Simulation summary

| Formula | Space group | Method | R at λ = 450 nm [%] | R at λ = 550 nm [%] | R at λ = 633 nm [%] | R at λ = 650 nm [%] |
|---|---|---|---|---|---|---|
| Ag2 In1 | Cmcm | r2SCAN | 70 | 65 | 63 | 66 |
| Nb1 V1 W6 | Cmmm | r2SCAN | 53 | 55 | 59 | 60 |
| Ag1 In2 Zn1 | Amm2 | r2SCAN | 84 | 84 | 84 | 84 |
| NbNiSn | P63/mmc | r2SCAN | 43 | 48 | 50 | 50 |